Q: What does hybrid DFT (HSE06) give for TlMgF3 (Fd-3m)?
A: The calculated energy gap is 1.56 eV.

Task: estimate the G0W0 with spin-orbit coupling result for AlGe2AsO8 (C2/c).
Answer: calculated energy gap 4.91 eV

Q: What does hybrid DFT (HSE06) give for ThTe3O8 (Ia-3)?
A: The calculated energy gap is 5.33 eV.

Task: estimate the hybrid DFT (HSE06) result for K2SnO3 (potassium stannate) (Pnma).
Answer: calculated energy gap 3.94 eV